* TaNiGa (Cmcm, orthorhombic): DFT (r2SCAN) formation energy -0.3 eV atom⁻¹